Computed values

| Crystal | Space group | Case | Method | Remark | Result |
|---|---|---|---|---|---|
| Ti2FeIr2PdAl2 | P-4m2, tetragonal | - | LDA | - | magnetic moment per atom 0.06 μB per atom |
| Cr7Ge | Pm-3 | -1% biaxial strain in the (111) plane | HISS | - | density of states within about 0.2 eV of the Fermi energy 0.458 states/eV per atom; energy relative to the unstrained structure 1.186 meV atom⁻¹; avg. in-plane stress (+ = tension) -1.835 GPa |
| Pd7Sb | Fm-3m | - | GGA-PBEsol | - | Poisson's ratio (Hill) 0.393; speed of sound (longitudinal, polycrystalline) 4.603 km/s; polycrystalline transverse sound velocity 1.932 km/s; Debye temperature derived from elastic moduli 262.9 K |
| TiCrIr6 | P-6m2, hexagonal | - | r²SCAN | - | density of states within about 0.2 eV of the Fermi energy 0.495 states/eV per atom; Voigt–Reuss–Hill shear modulus 192.2 GPa; Young's modulus E in the Hill approximation 484.6 GPa; C11 616.5 GPa; C12 193.4 GPa; C13 191.0 GPa |
| ScHfAu4Si2 | Amm2, orthorhombic | (001) plane strained biaxially by -1.6% | HSE06 | - | computed E_g 0.00 eV |
| GaSe | F-43m, cubic | - | r²SCAN | - | density of states within about 0.2 eV of the Fermi energy 0.751 states/eV per atom; mean carrier speed at the Fermi energy 4.156 10⁵ m/s; total energy with respect to the I4/mmm structure 225.8 meV atom⁻¹ |
| Ir3Ni2GeSi4 | Amm2, orthorhombic | - | BLYP | - | density of states within about 0.2 eV of the Fermi energy 0.443 states/eV per atom |
| C18H8B2N4O4 | P-1 | at 3 GPa | r²SCAN+rVV10 | doubtful | hole effective mass (harmonic mean over directions) 0.865 mₑ |
| Mg6Zn4Se2TeS7 | Pm, monoclinic | - | GGA-PBEsol | - | conduction-band effective mass 0.19 mₑ |
| Rb6H4ClF | C2/m, monoclinic | cell parameters taken from K6H4ClF | evGW0@r²SCAN | - | computed E_g (direct) 6.337 eV |
| BaPbAg2Te2F2 | P4mm, tetragonal | - | PET-MAD-S 1.6 (machine-learned potential) | - | ΔE_f -1.67 eV atom⁻¹ |
| SnSi2O6 | C222, orthorhombic | (001) plane strained biaxially by -1.2% | r²SCAN | - | computed E_g 3.95 eV |